First-principles data

* Ag2ZrF8 (space group I422, No. 97): HSE06 theoretical least direct gap 3.19 eV
* Na2La2Ti3O10 (space group I4/mmm): HSE06 theoretical least direct gap 3.82 eV [measured: band gap 3.5 eV (powder)]
* SnSiO3(SeO4) (space group P1, No. 1): r2SCANh theoretical least direct gap 4.04 eV, density 4.33 g/cm³
* RbCa2InI6 (space group P2_1/m, No. 11): HSE06 theoretical least direct gap 4.20 eV